First-principles data

compound & case & method & remark & Hill-averaged bulk modulus [GPa] & VRH shear modulus [GPa] \\
\hline
(La, V) co-doped monoclinic ZrO$_2$ (P21/c) with 9.38% La and 9.38% V on the cation sites & fully relaxed, single Zr$_{26}$La$_3$V$_3$O$_{64}$ SQS & r2SCAN+rVV10 & not checked against measurements & 145 & 63 \\
polar orthorhombic (Pca21) Hf0.5Zr0.5O2 with Al on 3.12% of the cation sites and P on 3.12% of the cation sites & stress-free, one quasi-random Hf15Zr15AlPO64 cell & HSE & not checked against measurements; uncertain, as one strain is very soft & 172 & 84 \\
(Si, Ce) co-doped monoclinic Hf$_{0.5}$Zr$_{0.5}$O$_2$ (P21/c) with 3.12% Si and 3.12% Ce on the cation sites & fully relaxed, single Hf$_{15}$Zr$_{15}$SiCeO$_{64}$ SQS & r2SCAN+rVV10 & not checked against measurements & 213 & 89 \\
polar o-HfO$_2$ co-doped on the cation sublattice with La (6.25%) and W (3.12%) & fully relaxed, single Hf$_{29}$La$_2$WO$_{64}$ SQS & r²SCAN & not checked against measurements & 194 & 104 \\
La,Y-codoped polar orthorhombic (Pca2_1) Hf$_{0.5}$Zr$_{0.5}$O$_2$ with La on 6.25% and Y on 6.25% of the cation sites and compensating vacancies on 3.12% of the O sites & fully relaxed, single Hf$_{14}$Zr$_{14}$La$_2$Y$_2$O$_{62}$ SQS & r2SCAN+rVV10 & not checked against measurements & 205 & 91 \\
S-substituted polar orthorhombic HfO$_2$ (Pca2_1) with S on 1.56% of the anion sites & Hf$_{32}$O$_{63}$S cell at its equilibrium lattice parameters & r2SCAN+rVV10 & not checked against measurements & 224 & 117 \\
Se-substituted polar orthorhombic Hf$_{0.5}$Zr$_{0.5}$O$_2$ (Pca2_1) with Se on 6.25% of the anion sites & fully relaxed, single Hf$_{16}$Zr$_{16}$O$_{60}$Se$_4$ SQS & r2SCAN+rVV10 & not checked against measurements & 193 & 77 \\